Computed values

compound, system, functional, remark, result
atomic O adsorbed on Ir(111) precovered with 1.2 (MeCp) per nm², slab area 1.61 × 10⁻¹⁴ cm² per cell, optB88-vdW//rev-vdW-DF2, the same calculation in rev-vdW-DF2 missed its lab check on clean surfaces, formation energy (against H2O(g) and H2(g)) 0.39 eV
CN adsorbed on Sc/Si-terminated ScSi(010) (axes c < a < b), -, rev-vdW-DF2, this method missed its lab check; the program warned about an electronic state, "formation energy (against CH4(g), NH3(g) and H2(g)) 1.22 eV"
CCH2CH2CH(O)CHC/W(110), -, r2SCAN+rVV10//rev-vdW-DF2, the same calculation in rev-vdW-DF2 missed its lab check, "formation energy (against CH4(g), H2O(g) and H2(g)) 3.29 eV"
N on O's site in amorphous In-Ga-Zn oxide (In:Ga:Zn = 1:2:1), "at an O site originally bonded to Ga at 1.84 Å, Ga at 1.93 Å, In at 2.10 Å, Zn at 2.30 Å, Fermi level at the conduction band minimum, against ½N2 and ½O2", r2SCAN, "a learned potential made the glass; not checked against measurements, and a related check on crystals missed; one site in one model", formation energy (charge +1) 5.10 eV; formation energy (charge -1) 3.32 eV
SiFCH3 adsorbate on a Ni/Si-terminated NiSi(010) slab (bulk axes b < a < c), -, optB88-vdW//rev-vdW-DF2, the same calculation in rev-vdW-DF2 missed its lab check, "formation energy (against CH4(g), SiH4(g), HF(g) and H2(g)) -1.97 eV"
Ta(NH3)Cp(CO)2 adsorbed on N-terminated ε-TaN(10-11), -, optB88-vdW//rev-vdW-DF2, "the same calculation in rev-vdW-DF2 missed its lab check; a bond is so stretched that an adsorbate may be little more than its pieces; a pose with a barely broken bond is lower; some starts fell apart, so it may be short-lived", "formation energy (against Ta(s), CH4(g), H2O(g), NH3(g) and H2(g)) 3.83 eV"
BN(CH3)2/Mo(110), -, RPBE//rev-vdW-DF2, the same calculation in rev-vdW-DF2 missed its lab check, "formation energy (against BH3(g), NH3(g), CH4(g) and H2(g)) 0.41 eV"
NH2/Mo3Si(110) (Si-terminated), -, rev-vdW-DF2, this method missed its lab check, formation energy (against NH3(g) and H2(g)) -0.87 eV
RuO(tmm) adsorbed on Ru(0001), tmm: trimethylenemethane, RPBE//rev-vdW-DF2, the same calculation in rev-vdW-DF2 missed its lab check, "formation energy (against Ru(s), CH4(g), H2O(g) and H2(g)) 5.33 eV"
water molecule taken up intact or as two OH groups by a loosely packed amorphous InGaZnO4 network of density 5.53 g/cm³, "at a site beside a void where it rests at charge 0 as two hydroxyls, with O bonded to Ga at 1.87 Å, Zn at 1.94 Å, and O bonded to Zn at 2.02 Å, Zn at 2.02 Å, In at 2.42 Å, Fermi level at the conduction band minimum, against water vapour", r2SCAN, "a learned potential made the glass; not checked against measurements, and a related check on crystals missed; without dispersion; one site in one model", formation energy (charge 0) -1.51 eV
one F atom replacing one O atom in amorphous Ga-Zn oxide (Ga:Zn atomic ratio 1:5), "for EF at the conduction band minimum and ½F2 and ½O2 reservoirs, at the oxygen site formerly bound to gallium at 1.80 and 1.82 Å and zinc at 1.96 Å", DD-PBE0, "a learned potential made the glass; not checked against measurements; one site in one model; the ion has left its site, so it's more like an interstitial near a neutral vacancy", formation energy (charge -1) 0.02 eV
V_O defect in the interface region of a-HfO2 on a-InGa3Zn2O8, "d = 0.7 Å from interface 1 into a-InGa3Zn2O8, first shell 1 Ga / 1 Hf / 1 Zn, EF = EV (a-InGa3Zn2O8), μ ref. O2 molecule", HSE06, one site in one model; includes a wider rearrangement of the stack; not converged with the cell's size; not checked against measurements, formation energy (charge +1) 0.90 eV
O vacancy close to the Si(001)/HfO2 interface, "6.6 Å into the amorphous HfO2 from interface 2, the lower (001) face of Si against HfO2, at a site bonded to 3 Hf, Fermi level at the VBM of Si, against O2 molecules", HISS, one site in one model; a lower structure may be missing; not checked against measurements, formation energy (charge +2) 3.70 eV
CH3CCH2N(CH3)CH3 adsorbed on Al/Ni-terminated NiAl(110), -, RPBE//rev-vdW-DF2, the same calculation in rev-vdW-DF2 missed its lab check, "formation energy (against CH4(g), NH3(g) and H2(g)) 6.73 eV"
Mo(HCl)NCl4 adsorbed on Mo/N-terminated β-Mo2N(001), -, r2SCAN+rVV10//rev-vdW-DF2, the same calculation in rev-vdW-DF2 missed its lab check, "formation energy (against Mo(s), HCl(g), NH3(g) and H2(g)) -6.62 eV"
one F atom replacing one O atom in amorphous In-Zn oxide (In:Zn atomic ratio 1:5), "substituting for O that had Zn neighbors at 1.96, 1.98 and 2.00 Å and one In at 2.23 Å, Fermi energy at the conduction band edge, with respect to ½F2 and ½O2", HISS, a learned potential made the glass; not checked against measurements; one site in one model; in a larger cell the conduction band may take its electrons, formation energy (charge -1) 1.08 eV